First-principles data

formula & space group & system & theory & remark & formation energy [eV atom⁻¹] \\
\hline
Ag$_{2}$HgSnS$_{3}$Se & Pc, no. 7 & - & SevenNet-0 (machine-learned potential) & - & -0.18 \\
Ga4Se3S2 & C2/m & - & PET-OMat-S (machine-learned potential) & - & -0.43 \\
Ti$_{2}$Ni$_{3}$Rh$_{3}$ & R$\bar{3}$m, no. 166 & - & RPA@r²SCAN & - & -0.53 \\
Ba4SrPbN2Bi2 & Cmmm & - & LAK & doubtful: it includes the strain energy of another functional's geometry & -0.68 \\
Y2Pd3ZnSi4 & P-4m2 & - & vdW-DF3-opt1 & - & -0.82 \\
Ga$_{2}$ScAlO$_{6}$ & C2/m, no. 12 & - & HSE06 & - & -2.52 \\
MnFe$_{6}$Pt & Pmm2, no. 25 & - & PET-OMat-S (machine-learned potential) & - & -0.01 \\
Sn$_{7}$Pb$_{7}$Si$_{2}$ & P3m1, no. 156 & - & r2SCAN & - & 0.21 \\
Ir$_{2}$AgCuAl$_{6}$ & P3m1, no. 156 & - & LDA & doubtful: it includes the strain energy of another functional's geometry & -0.50 \\
Cu2Ni2Al5Si3 & Fmm2 & - & r2SCAN & - & -0.33 \\
Ta$_{2}$Al$_{2}$O$_{2}$BrCl$_{7}$ & P1, no. 1 & - & r²SCAN+rVV10 & - & -1.73 \\
Ag2BiGaSe4 & P-1 & P-1 order & WC & doubtful: it includes the strain energy of another functional's geometry & -0.29 \\
K5HBr4 & R-3m & - & LAK & doubtful: it includes the strain energy of another functional's geometry & -1.74 \\
CuHg2GaSe4 & Cm & - & PET-OMAD-S (machine-learned potential) & - & -0.29 \\
AgCu$_{2}$AsS$_{4}$ & Pmn2$_{1}$, no. 31 & - & PBEsol & - & -0.19 \\
Ga$_{4}$AlBN$_{4}$Sb$_{2}$ & Cm, no. 8 & - & r²SCAN+SOC & doubtful: it includes the strain energy of another functional's geometry & -0.11 \\
V$_{8}$Ir & I4/mmm, no. 139 & - & PBEsol & - & -0.23 \\
ZnHg$_{2}$S$_{2}$Se & Cmc2$_{1}$, no. 36 & - & SOGGA11 & - & -0.32 \\
Sc4BSb2 & I4/mmm & - & PBEsol & - & -0.80 \\
Cu$_{2}$Ni & P$\bar{3}$m1, no. 164 & - & HSE06 & doubtful: it includes the strain energy of another functional's geometry & 0.09 \\
NbAu & P4/mmm, no. 123 & - & MACE-MPA-0 (machine-learned potential) & - & -0.11 \\
NbCoGe & Pnma, no. 62 & - & N12 & doubtful: it includes the strain energy of another functional's geometry & -0.69 \\
Hg$_{2}$ZnS$_{3}$ & P$\bar{3}$m1, no. 164 & - & PET-OMAD-S (machine-learned potential) & - & -0.21 \\
Pd2Au3In3 & P-62m & - & HSE06 & doubtful: it includes the strain energy of another functional's geometry & -0.43 \\
La$_{2}$IrIn$_{8}$ & P4/mmm, no. 123 & - & LDA & doubtful: it includes the strain energy of another functional's geometry & -0.47 \\
Y$_{2}$CN$_{2}$O$_{2}$ & P$\bar{3}$m1, no. 164 & - & PBEsol & - & -2.29 \\
AgZrPd$_{2}$ & P6$_{3}$/mmc, no. 194 & - & r²SCAN+SOC & - & -0.44 \\
WNi$_{3}$ & P2$_{1}$/m, no. 11 & - & OFR2 & doubtful: it includes the strain energy of another functional's geometry & -0.10 \\
La$_{2}$STeH$_{2}$ & P$\bar{3}$m1, no. 164 & - & PBEsol+D3(BJ) & doubtful: it includes the strain energy of another functional's geometry & -1.59 \\
Ta2Co2AlSb & I-42d & - & SevenNet-0 (machine-learned potential) & - & -0.32 \\
Ca$_{2}$PdAu$_{3}$Ga$_{2}$ & P3m1, no. 156 & - & vdW-DF3-opt2 & doubtful: it includes the strain energy of another functional's geometry & -0.65 \\
AgCu$_{3}$Se$_{2}$ & C2/m, no. 12 & - & N12 & doubtful: it includes the strain energy of another functional's geometry & -0.09 \\